Simulation summary

According to rev-vdW-DF2, the reaction Al(CH3CH(CH2)CH3)3Cl* + Rh(CO)2* → Al(CH3CH(CH2)CH3)2Cl* + Rh(CH3CH(CH2)CH3)(CO)2* on Al/Rh-terminated RhAl(110) has an aluminum-carbon distance in the activated complex (bond being broken) of 2.34 Å, a C-Rh bond length in the transition state (forming bond) of 2.23 Å, an abs(ν_imag) at the TS, rigid slab of 96 cm⁻¹, a q_Bader(ads) at the TS of -1.41 e and a zero-point energy contribution to the forward activation barrier of 0.10 eV.